Calculated properties

| formula | case | functional | remark | E(+6/+4) − E$_{V}$, with E$_{V}$ of amorphous In$_{3}$GaZn$_{2}$O$_{8}$ [eV] | E(+5/+4) − E$_{V}$, with E$_{V}$ of amorphous In$_{3}$GaZn$_{2}$O$_{8}$ [eV] |
|---|---|---|---|---|---|
| N on O's site with added H near the interface of amorphous HfO2 on amorphous In3GaZn2O8 | 6.4 Å into the amorphous In3GaZn2O8 from interface 1 | TASK | one site in one model; one charge is only metastable; the glass itself may hold the carrier; the passivant doesn't stay bonded at the defect; includes a wider rearrangement of the stack; its depth differs with its charge; the same calculation in HSE06 missed its lab check | -0.46 | -0.92 |